Simulation summary

Q: What does PBEsol ΔSCF on r2SCAN geometries give for the Nb_Zr-Sc_Zr associate in baddeleyite (zirconia) (charge 0, atom: Nb with 7 O at 1.88 to 2.31 Å, part of the defect) (remark: such values missed their lab check, which had only other elements)?
A: The Nb 3d binding energy minus that of niobium substituting for zirconium in charge state +1 is -0.23 eV.

Task: estimate the HSE06 ΔSCF on r2SCAN geometries result for the Nb_Hf-Sr_Hf associate in monoclinic hafnium oxide [P2₁/c, #14] (charge -1, atom: Nb with 7 O at 1.87 to 2.29 Å, part of the defect) (remark: such values missed their lab check, which had only other elements).
Answer: Nb 3d binding energy minus that of niobium substituting for hafnium in charge state +1 -0.67 eV